* Y2Rh3IrSi4 [P-4m2, #115]: r2SCAN interband ε2 (3 eV) 9.7, interband ε2 (5 eV) 7.6
* SrMg2AuGe [I4mm, #107]: r2SCAN interband ε2 (0.5 eV) 31, interband ε2 (0.75 eV) 12, interband ε2 (1 eV) 7.8, interband ε2 (1.25 eV) 8.1, interband ε2 (1.5 eV) 12, interband ε2 (2 eV) 21
* Hf2ZrPd4Si4 [Immm, #71]: r2SCAN interband ε2 (0.5 eV) 66, interband ε2 (0.75 eV) 33, interband ε2 (1 eV) 28, interband ε2 (1.25 eV) 27, interband ε2 (1.5 eV) 26, interband ε2 (2 eV) 19
* Ti3MoC4 [R-3m]: r2SCAN interband ε2 (3 eV) 24, interband ε2 (5 eV) 13
* SrPtGa4 [Cmcm, #63]: r2SCAN interband ε2 (3 eV) 10, interband ε2 (5 eV) 5.9
* Zn2GaAl [P4/mmm]: r2SCAN interband ε2 (0.5 eV) 83, interband ε2 (0.75 eV) 32, interband ε2 (1 eV) 26, interband ε2 (1.25 eV) 19, interband ε2 (1.5 eV) 19, interband ε2 (2 eV) 36
* BaAg5Ga7 [Imm2, #44]: r2SCAN interband ε2 (3 eV) 13, interband ε2 (5 eV) 4.2
* NiAuIn4 [P4/mmm]: r2SCAN interband ε2 (0.5 eV) 57, interband ε2 (0.75 eV) 30, interband ε2 (1 eV) 19, interband ε2 (1.25 eV) 12, interband ε2 (1.5 eV) 11, interband ε2 (2 eV) 20
* SrIrP [P213]: r2SCAN interband ε2 (3 eV) 11, interband ε2 (5 eV) 4.4
* Mg3InSe4 [P-43m, #215]: r²SCAN+rVV10 interband ε2 (0.5 eV) 0.00, interband ε2 (0.75 eV) 0.00, interband ε2 (1 eV) 0.00, interband ε2 (1.25 eV) 0.34, interband ε2 (1.5 eV) 1.3, interband ε2 (2 eV) 1.1
* Mo2N [P63/mmc, #194]: r2SCAN interband ε2 (3 eV) 26, interband ε2 (5 eV) 19
* Ba2AgZn4Ga3 [P-4m2, #115]: r2SCAN interband ε2 (3 eV) 12, interband ε2 (5 eV) 4.9